MgPbSSe [#187], (11-20) surface, 4.0 Å thick film; SCAN+rVV10 (remark: doubtful: it includes the strain energy of another functional's geometry); surface energy 0.3 J/m²
TaNbV2O10 [P1], neutral O vacancy (site 8 of 10), 28-atom cell; r2SCAN+D3(BJ); net spin moment of the cell 2 μB; largest spin moment on one atom 0.776 μB
Li6O8SbV [#3]; LAK (remark: doubtful: it includes the strain energy of another functional's geometry); energy of mixing from Li3VO4 and Li3SbO4 in the P2/c structure 8.168 meV/atom
CrPt6Au [P4/mmm], neutral H interstitial, 32-atom cell; r2SCAN; largest shift of a host atom 0.103 Å